{"compound": "(101) surface of α-cristobalite SiO2 with 4.9 Q³ silanols per nm²", "system": "reaction Sn-O-H* + SiH3(NiPr2) → Sn-O-SiH3* + HNiPr2 (next cycle's ligand exchange; following O-H* + SnCl4 → O-SnCl3* + HCl and then O-SnCl3* + H2O → O-SnCl2(OH)* + HCl and then O-SnCl2(OH)* + H2O → O-SnCl(OH)2* + HCl and then O-SnCl(OH)2* + H2O → O-Sn(OH)3* + HCl; the grafted Sn is bonded to one O and one OH of the surface), cell area 1.63 nm²", "method": "r²SCAN+rVV10", "remark": "the starting surface has a lower form", "highest occupied level of the slab (before the step, relative to vacuum) [eV]": -7.86, "lowest unoccupied level of the slab (before the step, relative to vacuum) [eV]": -2.91}